DFT results

When a Pd atom occupying a Si lattice site (Pd_{Si}) in β-N4Si3 (charge -1, spin 3/2, about Cs symmetry, nucleus: Si with 4 N at 1.68 to 1.74 Å, 3.09 Å from the atom with the most spin) is calculated with r2SCAN on HSE06 geometries (remark: the ground state is unsure), the net spin on the atom (in its Voronoi cell) is 0.014 electrons.
When interstitial H adjacent to a Nb atom occupying a Hf lattice site (H_{i}–Nb_{Hf}) in monoclinic HfO2 (space group P2_1/c) (charge +1, spin 1/2, about C1 symmetry, nucleus: Hf with 7 O at 2.04 to 2.24 Å, 3.41 Å from the atom with the most spin) is calculated with PBEsol on HSE06 geometries, the net spin on the atom (in its Voronoi cell) is 0.005 electrons.
We ran PBEsol on HSE06 geometries on a substitutional Se impurity adjacent to a substitutional Au impurity (Se_{Si}–Au_{Si}) in Si (charge +1, spin 1, about C3v symmetry, nucleus: Si with 4 Si at 2.35 to 2.36 Å, 5.84 Å from the atom with the most spin, mean of 3 alike) (remark: the ground state is unsure) and found that its net spin on the atom (in its Voronoi cell) is 0.021 electrons.
We ran DD-PBE0 on HSE06 geometries on interstitial H adjacent to a P vacancy (H_{i}–V_{P}) in InP (charge +1, spin 1/2, about Cs symmetry, nucleus: P with 4 In at 2.55 to 2.60 Å, 2.6 Å from the atom with the most spin) (remark: this charge is never the stable one) and found that its net spin on the atom (in its Voronoi cell) is 0.048 electrons.
We ran DD-PBE0 on HSE06 geometries on Rh on Al's site in alpha-Al2O3 (space group R-3c) (charge -2, spin 1, about C3 symmetry, nucleus: Rh with 6 O at 2.13 to 2.27 Å, part of the defect and with the most spin) and found that its net spin on the atom (in its Voronoi cell) is 1.650 electrons.
We ran r2SCAN on HSE06 geometries on an O vacancy adjacent to a F atom occupying an O lattice site (V_{O}–F_{O}) in O4SiZr (space group I4_1/amd) (charge -2, spin 1/2, about Cs symmetry, nucleus: F with 2 Zr at 2.08 to 2.26 Å, part of the defect, 4.32 Å from the atom with the most spin) and found that its net spin on the atom (in its Voronoi cell) is -0.003 electrons.
We ran DD-PBE0 on HSE06 geometries on an O vacancy adjacent to a F atom occupying an O lattice site (V_{O}–F_{O}) in A-La2O3 (charge -1, spin 1, on the O site with 6 La at a mean 2.73 Å and the O site with 4 La at a mean 2.39 Å, about Cs symmetry, nucleus: La with 6 O at 2.31 to 2.75 Å and 1 F at 2.93 Å, 3.71 Å from the atom with the most spin) and found that its net spin on the atom (in its Voronoi cell) is 0.131 electrons.
When an Al vacancy adjacent to a Zr atom occupying an Al lattice site (V_{Al}–Zr_{Al}) in AlN (charge 0, spin 1, about Cs symmetry, nucleus: Zr with 5 N at 1.95 to 2.57 Å, part of the defect, 4.27 Å from the atom with the most spin) is calculated with r2SCAN on HSE06 geometries, the net spin on the atom (in its Voronoi cell) is 0.006 electrons.
When a Mg atom occupying a Ti lattice site adjacent to a Mg atom occupying a Ti lattice site (Mg_{Ti}–Mg_{Ti}) in rutile O2Ti (charge -1, spin 1/2, about C1 symmetry, nucleus: Mg with 6 O at 1.90 to 2.07 Å, part of the defect, 2.07 Å from the atom with the most spin) is calculated with r2SCAN on HSE06 geometries (remark: this charge is never the stable one), the net spin on the atom (in its Voronoi cell) is -0.001 electrons.
When interstitial Pt in 4H-SiC (space group P63mc) (4H polytype, charge +1, spin 1/2, about C1 symmetry, nucleus: Si with 3 C at 1.79 to 2.03 Å and 1 Pt at 2.14 Å, 2.95 Å from the atom with the most spin) is calculated with HSE, the net spin on the atom (in its Voronoi cell) is 0.009 electrons, the net s spin on the atom (in its PAW sphere) is 0.004 electrons and the net p spin on the atom (in its PAW sphere) is 0.003 electrons.
We ran DD-PBE0 on HSE06 geometries on a substitutional Hg impurity (Hg_{Ge}) in Ge (at the measured lattice, charge -1, spin 1/2, about Cs symmetry, nucleus: Ge with 4 Ge at 2.44 to 2.45 Å, 3.94 Å from the atom with the most spin) (remark: probably depends on the cell's size; sensitive to the k-mesh) and found that its net spin on the atom (in its Voronoi cell) is 0.021 electrons.
We ran r2SCAN on HSE06 geometries on a Si atom occupying a Ga lattice site adjacent to a Cd atom occupying a Ga lattice site (Si_{Ga}–Cd_{Ga}) in GaN (charge +1, spin 1/2, about C1 symmetry, nucleus: Cd with 4 N at 2.13 to 2.27 Å, part of the defect, 2.27 Å from the atom with the most spin) and found that its net spin on the atom (in its Voronoi cell) is 0.036 electrons.
We ran PBEsol on HSE06 geometries on a Hg atom occupying a Si lattice site (Hg_{Si}) in zinc-blende Si0.5Ge0.5 (space group F-43m) (an ordered alloy, charge -1, spin 1/2, about Cs symmetry, nucleus: Si with 4 Ge at 2.40 Å, 5.97 Å from the atom with the most spin, mean of 2 alike) (remark: sensitive to the k-mesh) and found that its net spin on the atom (in its Voronoi cell) is 0.015 electrons.
We ran DD-PBE0 on HSE06 geometries on a Hf atom occupying a Ga lattice site (Hf_{Ga}) in GaP (charge 0, spin 1/2, about D2 symmetry, nucleus: Ga with 4 P at 2.35 to 2.36 Å, 3.9 Å from the atom with the most spin, mean of 4 alike, the lower in isotropic coupling's size of 2 such) and found that its net spin on the atom (in its Voronoi cell) is 0.004 electrons.
We ran PBEsol on HSE06 geometries on a substitutional Si impurity adjacent to a substitutional Mg impurity (Si_{C}–Mg_{C}) in C (space group Fd-3m) (charge +1, spin 1/2, about Cs symmetry, nucleus: Si with 3 C at 1.82 Å and 1 Mg at 2.23 Å, part of the defect, 2.38 Å from the atom with the most spin) (remark: probably depends on the cell's size) and found that its net spin on the atom (in its Voronoi cell) is 0.013 electrons.
We ran HSE on a W atom occupying an In lattice site adjacent to a Mg atom occupying a Zn lattice site (W_{In}–Mg_{Zn}) in GaInO4Zn (space group P2/m) (Ga and Zn ordered in rows, charge +2, spin 1/2, on the In site with 6 O at a mean 2.19 Å, about C1 symmetry, nucleus: W with 6 O at 1.92 to 2.04 Å, part of the defect and with the most spin) (remark: sensitive to the k-mesh) and found that its net spin on the atom (in its Voronoi cell) is 0.763 electrons, its net s spin on the atom (in its PAW sphere) is 0.065 electrons, its net p spin on the atom (in its PAW sphere) is 0.002 electrons, its net d spin on the atom (in its PAW sphere) is 0.735 electrons and its net f spin on the atom (in its PAW sphere) is 0.001 electrons.
When a Te atom occupying an O lattice site (Te_{O}) in quartz (O2Si) (space group P3_221) (charge +1, spin 1/2, about C1 symmetry, nucleus: Te with 2 Si at 2.45 to 2.47 Å, part of the defect and with the most spin) is calculated with HSE, the net spin on the atom (in its Voronoi cell) is 0.771 electrons, the net s spin on the atom (in its PAW sphere) is 0.011 electrons, the net p spin on the atom (in its PAW sphere) is 0.628 electrons and the net d spin on the atom (in its PAW sphere) is 0.002 electrons.
When an Y atom occupying a Hf lattice site adjacent to a F atom occupying an O lattice site (Y_{Hf}–F_{O}) in ordered Hf0.5Zr0.5O2 (space group Pc) (polar orthorhombic phase, Hf and Zr in alternate (001) planes, charge -1, spin 1/2, on the O site with 1 Hf and 2 Zr at a mean 2.11 Å, about C1 symmetry, nucleus: Hf with 7 O at 2.06 to 2.23 Å, 3.39 Å from the atom with the most spin) is calculated with DD-PBE0 on HSE06 geometries (remark: this charge is never the stable one), the net spin on the atom (in its Voronoi cell) is 0.018 electrons.
We ran HSE on a Co atom occupying a Ti lattice site (Co_{Ti}) in tetragonal O3SrTi (space group I4/mcm) (charge +1, spin 1, about C1 symmetry, nucleus: Co with 6 O at 1.75 to 1.99 Å, part of the defect and with the most spin) (remark: a lower, rearranged state exists; some of the distortion may be the host's own) and found that its net spin on the atom (in its Voronoi cell) is 1.786 electrons, its net s spin on the atom (in its PAW sphere) is 0.009 electrons, its net p spin on the atom (in its PAW sphere) is 0.011 electrons and its net d spin on the atom (in its PAW sphere) is 1.732 electrons.
We ran PBEsol on HSE06 geometries on an O vacancy adjacent to a Sc atom occupying a Mg lattice site (V_{O}–Sc_{Mg}) in MgO (charge 0, spin 1/2, about C2v symmetry, nucleus: Sc with 5 O at 2.13 to 2.25 Å, part of the defect and with the most spin) and found that its net spin on the atom (in its Voronoi cell) is 0.602 electrons.
We ran PBEsol on HSE06 geometries on a N atom occupying an O lattice site adjacent to a N atom occupying an O lattice site (N_{O}–N_{O}) in rutile GeO2 (space group P4_2/mnm) (charge +1, spin 1/2, about C1 symmetry, nucleus: Ge with 5 O at 1.84 to 1.93 Å and 1 N at 1.93 Å, 1.93 Å from the atom with the most spin) (remark: this charge is never the stable one) and found that its net spin on the atom (in its Voronoi cell) is -0.004 electrons.
We ran DD-PBE0 on HSE06 geometries on a Zr atom occupying an Y lattice site adjacent to a Ca atom occupying an Y lattice site (Zr_{Y}–Ca_{Y}) in bixbyite O3Y2 (charge -1, spin 1/2, on the Y site with 6 O at a mean 2.28 Å and the Y site with 6 O at a mean 2.28 Å, about C1 symmetry, nucleus: Y with 6 O at 2.24 to 2.39 Å, 3.8 Å from the atom with the most spin) and found that its net spin on the atom (in its Voronoi cell) is 0.124 electrons.
When Ga on the As site adjacent to a B atom occupying a Ga lattice site (Ga_{As}–B_{Ga}) in AsGa (charge -1, spin 1/2, about Cs symmetry, nucleus: Ga with 3 As at 2.46 to 2.52 Å and 1 Ga at 2.52 Å, 2.52 Å from the atom with the most spin, mean of 2 alike) is calculated with HSE, the net spin on the atom (in its Voronoi cell) is 0.150 electrons, the net s spin on the atom (in its PAW sphere) is 0.037 electrons, the net p spin on the atom (in its PAW sphere) is 0.099 electrons and the net d spin on the atom (in its PAW sphere) is 0.007 electrons.
We ran HSE on a F atom occupying an O lattice site adjacent to an Al atom occupying a Si lattice site (F_{O}–Al_{Si}) in HfO4Si (space group I4_1/amd) (charge +1, spin 1/2, about C1 symmetry, nucleus: F with 1 Al at 1.73 Å and 2 Hf at 2.19 to 2.48 Å, part of the defect, 2.78 Å from the atom with the most spin) and found that its net spin on the atom (in its Voronoi cell) is 0.002 electrons and its net p spin on the atom (in its PAW sphere) is 0.003 electrons.
When Ag on Zn's site next to Sn on Zn's site in wurtzite ZnO (space group P63mc) (charge +2, spin 1/2, about C1 symmetry, nucleus: Zn with 4 O at 1.94 to 2.00 Å, 3.05 Å from the atom with the most spin) is calculated with DD-PBE0 on HSE06 geometries, the net spin on the atom (in its Voronoi cell) is 0.009 electrons.
When a N atom occupying an O lattice site adjacent to a C atom occupying an O lattice site (N_{O}–C_{O}) in monoclinic O2Zr (space group P2_1/c) (charge 0, spin 1/2, on the O site with 4 Zr at a mean 2.21 Å and the O site with 3 Zr at a mean 2.09 Å, about C1 symmetry, nucleus: Zr with 6 O at 2.07 to 2.31 Å and 1 C at 2.41 Å, 3.69 Å from the atom with the most spin) is calculated with DD-PBE0 on HSE06 geometries (remark: this charge is never the stable one), the net spin on the atom (in its Voronoi cell) is 0.067 electrons.